Computed values

Task: estimate the r2SCAN meta-GGA result for monoclinic Al2Zn2O5 [P21].
Answer: average volume per atom 10.1 Å³/atom

Task: estimate the r2SCAN+DMFT at 600 K result for rhombohedral V3TiLaBa3O12 [R-3m] (double counting: following, bands: r2scan, kelvin: 600).
Answer: minimum of the magnetic-ion character at the VBM and at the CBM (DMFT, 0 if gapless or if the gap is set by a wide band) 0.00 %

Task: estimate the r2SCAN+rVV10 result for monoclinic ScAs3Se6 [C2/c].
Answer: enthalpy of formation -0.59 eV atom⁻¹

Q: What does r2SCAN+rVV10 give for monoclinic Sc2BiSe5 [C2/m]?
A: The enthalpy of formation is -1.31 eV atom⁻¹.

Task: estimate the r2SCAN meta-GGA result for orthorhombic Cu2PbO3 [Cmme].
Answer: largest atom-resolved magnetic moment 0.57 μB, μ_0M_s 0.00 T and energetic preference for ferromagnetism over the lowest-lying alternative ordering -65 meV per magnetic atom

Q: What does optB86b-vdW give for BiInTe [P-3m1]?
A: The net spin moment is 0.00 Bohr magnetons per atom.

Q: What does r2SCAN meta-GGA give for orthorhombic Ga2Si [Pmna]?
A: The volumetric mass density is 4.69 g/cm3, the formation energy ΔE_cp relative to the most competing phases is 52 meV/atom, the energy of cohesion is 3.40 eV atom⁻¹ and the Fermi-level density of states is 0.21 per eV per atom.

Task: estimate the r2SCAN meta-GGA result for monoclinic RuCs2H8 [C2/c].
Answer: average H2 desorption energy for complete release 0.73 eV per molecule and theoretical gravimetric H2 release capacity 2.15 %

Task: estimate the r2SCAN meta-GGA result for Tb3SnB [Pm-3m].
Answer: volumetric mass density 7.92 g/cm3, formation energy ΔE_cp relative to the most competing phases 69 meV/atom and Fermi-level density of states 0.26 per eV per atom

Task: estimate the r2SCAN meta-GGA result for tetragonal Al15BeFe4Nb4 [P-4m2].
Answer: bulk modulus 136 GPa

Q: What does r2SCAN meta-GGA give for monoclinic MoWN4 [P21]?
A: The enthalpy of formation is -0.25 eV atom⁻¹.

Task: estimate the r2SCAN meta-GGA result for tetragonal PtCo4 [I4/m].
Answer: net spin moment 1.61 Bohr magnetons per atom

Q: What does r2SCAN meta-GGA give for an orthorhombic CdAs(100) slab [Pbca]?
A: The specific surface energy is 0.47 J m⁻².

Task: estimate the r2SCANh result for monoclinic V2Mg4CuO10 [C2].
Answer: largest atom-resolved magnetic moment 0.62 μB, μ_0M_s 0.00 T and energetic preference for ferromagnetism over the lowest-lying alternative ordering -87 meV per magnetic atom

Q: What does r2SCAN meta-GGA give for monoclinic AlMnSi2 [P21/m] (remark: the magnetic order is undecided)?
A: The largest atom-resolved magnetic moment is 2.33 μB, the μ_0M_s is 0.00 T, the Fermi-level spin polarization magnitude is 0.00 % and the energetic preference for ferromagnetism over the lowest-lying alternative ordering is -3 meV per magnetic atom.